{"formula": "β-Y2Si2O7", "sg": "C2/m", "case": "(100) in-plane biaxial strain of -0.75%", "xc": "r2SCAN", "longest O bond length in the first coordination shell [angstrom]": 1.636, "lattice strain Δd/d_0 of the (100) planes [%]": 0.622}
{"formula": "Gd2Si2O7", "sg": "C2/m", "case": "at a pressure of 20 GPa", "xc": "PBEsol", "longest O bond length in the first coordination shell [angstrom]": 1.657, "volumetric strain [%]": -15.40}
{"formula": "HfO2", "sg": "Pmn21", "xc": "r2SCAN", "longest O bond length in the first coordination shell [angstrom]": 2.286}
{"formula": "SrO2", "sg": "Cmcm", "case": "-3% uniaxial deformation along [100]", "xc": "r2SCAN", "longest O bond length in the first coordination shell [angstrom]": 1.498, "mean transverse strain ε_trans [%]": 1.074}
{"formula": "Ba2Bi2O2S3", "sg": "C2/m", "case": "(100) in-plane biaxial strain of -1.5%", "xc": "r2SCAN", "longest O bond length in the first coordination shell [angstrom]": 2.064, "lattice strain Δd/d_0 of the (100) planes [%]": 1.077}
{"formula": "Sc4La3BiO12", "sg": "P1", "case": "+2% biaxial strain in the (001) plane", "xc": "r2SCAN", "longest O bond length in the first coordination shell [angstrom]": 2.487, "lattice strain Δd/d_0 of the (001) planes [%]": -1.343}
{"formula": "Cs3TaO2S2", "sg": "Imm2", "case": "at a pressure of 0.5 GPa", "xc": "r2SCAN", "longest O bond length in the first coordination shell [angstrom]": 1.804, "volumetric strain [%]": -6.834}
{"formula": "SnNb2O6", "sg": "C2/c", "case": "-2.4% uniaxial strain along [100]", "xc": "r2SCAN", "longest O bond length in the first coordination shell [angstrom]": 2.223, "mean transverse strain ε_trans [%]": 0.621}